Calculated properties

| Crystal | Symmetry | Case | Functional | Remark | Result |
|---|---|---|---|---|---|
| rhombohedral MoAl₅ | R3̄c | - | r2SCAN + Boltzmann transport | this method missed its lab check | ρph along the a axis at 673 K 47.5 μΩ-cm; c-axis phonon-limited resistivity at 673 K 47.2 μΩ-cm; average electrical resistivity over crystal directions at 673 K, phonon scattering only 47.4 μΩ-cm |
| C49 TiSi₂ | Cmcm | - | PBEsol + Boltzmann transport | the same calculation in r2SCAN missed its lab check | ρph along the a axis at 673 K 31.9 μΩ-cm; b-axis phonon-limited resistivity at 673 K 86.6 μΩ-cm; c-axis phonon-limited resistivity at 673 K 31.7 μΩ-cm; average electrical resistivity over crystal directions at 673 K, phonon scattering only 40.3 μΩ-cm |
| tetragonal Al₂Zn₂Ca | I4/mmm | - | PBEsol + Boltzmann transport | the same calculation in r2SCAN missed its lab check | ρph along the a axis at 673 K 18.3 μΩ-cm; c-axis phonon-limited resistivity at 673 K 24.4 μΩ-cm; average electrical resistivity over crystal directions at 673 K, phonon scattering only 20.0 μΩ-cm |
| orthorhombic PdLa | Cmcm | - | RPBE + Boltzmann transport | the same calculation in r2SCAN missed its lab check | ρph along the a axis at 673 K 50.9 μΩ-cm; b-axis phonon-limited resistivity at 673 K 63.0 μΩ-cm; c-axis phonon-limited resistivity at 673 K 36.6 μΩ-cm; average electrical resistivity over crystal directions at 673 K, phonon scattering only 47.8 μΩ-cm |
| η2-AlCu | - | - | PBEsol + Boltzmann transport | the same calculation in r2SCAN missed its lab check | phonon-limited resistivity at 673 K, xx component, along a 14.0 μΩ-cm; phonon-limited resistivity at 673 K, yy component, along b 9.66 μΩ-cm; phonon-limited resistivity at 673 K, zz component 11.7 μΩ-cm; phonon-limited resistivity at 673 K, xz component 1.63 μΩ-cm; average electrical resistivity over crystal directions at 673 K, phonon scattering only 11.4 μΩ-cm |
| Ti2Rh | I4/mmm | - | r2SCAN + Boltzmann transport | this method missed its lab check | ρph along the a axis at 673 K 20.7 μΩ-cm; c-axis phonon-limited resistivity at 673 K 40.6 μΩ-cm; average electrical resistivity over crystal directions at 673 K, phonon scattering only 24.7 μΩ-cm |
| δ-SnAu | - | - | r2SCAN + Boltzmann transport | this method missed its lab check | ρph along the a axis at 673 K 24.6 μΩ-cm; c-axis phonon-limited resistivity at 673 K 33.9 μΩ-cm; average electrical resistivity over crystal directions at 673 K, phonon scattering only 27.1 μΩ-cm |
| orthorhombic Ni₄YSi | Cmmm | a < b setting | r2SCAN + Boltzmann transport | this method missed its lab check | ρph along the a axis at 673 K 46.0 μΩ-cm; b-axis phonon-limited resistivity at 673 K 29.0 μΩ-cm; c-axis phonon-limited resistivity at 673 K 37.1 μΩ-cm; average electrical resistivity over crystal directions at 673 K, phonon scattering only 36.1 μΩ-cm |
| orthorhombic IrZr | Cmcm | - | RPBE + Boltzmann transport | the same calculation in r2SCAN missed its lab check | ρph along the a axis at 673 K 19.3 μΩ-cm; b-axis phonon-limited resistivity at 673 K 105 μΩ-cm; c-axis phonon-limited resistivity at 673 K 37.5 μΩ-cm; average electrical resistivity over crystal directions at 673 K, phonon scattering only 34.0 μΩ-cm |
| α-AlTi₃C₂ | - | - | r2SCAN + Boltzmann transport | this method missed its lab check | ρph along the a axis at 673 K 32.3 μΩ-cm; c-axis phonon-limited resistivity at 673 K 154 μΩ-cm; average electrical resistivity over crystal directions at 673 K, phonon scattering only 43.8 μΩ-cm |
| NbPd2 | Immm | - | r2SCAN+SOC + Boltzmann transport | the same calculation in r2SCAN missed its lab check | ρph along the a axis at 673 K 24.1 μΩ-cm; b-axis phonon-limited resistivity at 673 K 25.5 μΩ-cm; c-axis phonon-limited resistivity at 673 K 50.5 μΩ-cm; average electrical resistivity over crystal directions at 673 K, phonon scattering only 29.8 μΩ-cm |
| β1-ZnNi | - | - | RPBE + Boltzmann transport | the same calculation in r2SCAN missed its lab check | ρph along the a axis at 673 K 13.6 μΩ-cm; c-axis phonon-limited resistivity at 673 K 6.55 μΩ-cm; average electrical resistivity over crystal directions at 673 K, phonon scattering only 9.99 μΩ-cm |